Calculated properties

* Al5PtCoLa (space group Imm2, no. 44): r²SCAN net magnetization 0.00 μB/atom
* MnLi4O2F3 (space group C2/m, no. 12): r²SCAN net magnetization 0.00 μB/atom
* Tl4NaTe2I (space group I4/mcm, no. 140): r2SCAN+rVV10 net magnetization 0.00 μB/atom
* BeC2O (space group P-6m2, no. 187): GGA-PBE net magnetization 0.00 μB/atom
* BiSrK (space group P4/nmm, no. 129): GGA-PBE net magnetization 0.00 μB/atom
* Si3P2H6 (space group I2_13, no. 199): r²SCAN net magnetization 0.00 μB/atom
* cadmium ferrite (space group R3m, no. 160): r²SCAN net magnetization 0.71 μB/atom
* MoWCaO7 (space group P1, no. 1): r²SCAN net magnetization 0.00 μB/atom